[r2SCAN meta-GGA] HfCuZn (space group P-6m2, no. 187): a-axis length = 4.253 Å, c = 3.008 Å
[r²SCAN+SOC] TaWS3Se (space group Cm, no. 8), freestanding sheet, N = 3 layers (remark: doubtful): electron work function = 6.0 eV
[MS-B86bl] Rb3NiO2, (100) surface slab, ~9 Å thick (remark: doubtful: so small a gap may close between the k-points): calculated band-gap energy = 0.1 eV
[DFT (PBEsol)] MnFe3B4 (space group Pmm2, no. 25), substitutional zinc on the iron site (site 3 of 3), 1 out of 12: density of states within about 0.4 eV of the Fermi energy = 0.732 states/eV per atom, spin polarization P close to the Fermi level = -34.56 %, net spin magnetization integrated over the cell = 17.27 μ_B, largest local spin magnetic moment μ_spin = 1.354 μ_B
[DFT (PBEsol)] cesium hexachloroplutonate(IV) (space group P-3m1, no. 164), substitutional selenium on the chlorine site, 1 out of 18: net spin magnetization integrated over the cell = 11 μ_B, largest local spin magnetic moment μ_spin = 3.953 μ_B
[r2SCAN meta-GGA] CsAsH2 (space group Cm, no. 8): average electron effective mass = 0.72 m_0
[DFT (PBEsol)] Hg3Se2Cl2 (space group I213, no. 199), substitutional phosphorus on the selenium site, 1 out of 8: a-axis length = 9.129 Å, average of the 3 shortest interatomic distances from the doping site = 2.410 Å, per-atom volume change ΔV/V0 = 1.196 %
[HSE06 hybrid DFT] Sr4Bi2O (space group I4mm, no. 107): calculated band-gap energy = 1.5 eV